First-principles data

| crystal | symmetry | system | method | result |
|---|---|---|---|---|
| CoNiSi4 | Pmmn | Ru substituting for Co, 1 in 4 | LAK | electronic DOS in a window of about ±0.4 eV centered on the Fermi energy 0.211 states/eV per atom |
| CdHgSTe | R3m | neutral sulfur vacancy defect (VS), 28-atom cell | PBE0 | calculated widest gap in the density of states around EF 1.977 eV; calculated highest occupied to lowest unoccupied eigenvalue gap 1.977 eV |
| HfSe4Sn | P2/m | - | revPBE | calculated band-gap energy 0.0 eV |
| Ge2O6Sn | C2 | neutral oxygen vacancy defect (VO) (site 3 of 3), 36-atom cell, from the pure elements | GGA-PBEsol | formation enthalpy 3.2 eV |